{"compound": "InBP2", "space_group": "R3m", "system": "+1% equibiaxial strain in (0001)", "method": "GGA-PBE", "volume per atom [Å^3/atom]": 18.8}